DFT results

We ran r²SCAN on Mg4ZnSTe4 in P1 and found that its theoretical density is 3.882 g/cm3, its mean nearest-neighbour distance is 2.575 angstrom, its cell parameter a is 6.229 angstrom, its b-axis lattice constant is 7.582 angstrom, its lattice constant c is 7.635 angstrom and its average bond length from Te to its 4 closest atoms is 2.764 angstrom. We ran HSE on AlIn4GaP4As2 in Cm and found that its theoretical density is 4.646 g/cm3, its mean nearest-neighbour distance is 2.468 angstrom, its cell parameter a is 21.42 angstrom, its b-axis lattice constant is 4.117 angstrom, its lattice constant c is 7.131 angstrom and its angle between the a and c axes of the conventional cell is 109.4 °. When KTiO6I in P312 is calculated with r²SCAN, the theoretical density is 3.756 g/cm3, the mean nearest-neighbour distance is 1.989 angstrom and the average bond length from K to its 6 closest atoms is 2.748 angstrom. When Al2GaTe3 in C2/m is calculated with r²SCAN, the theoretical density is 5.527 g/cm3, the mean nearest-neighbour distance is 2.851 angstrom, the cell parameter a is 13.72 angstrom, the b-axis lattice constant is 4.147 angstrom, the lattice constant c is 11.73 angstrom and the angle between the a and c axes of the conventional cell is 114.2 °.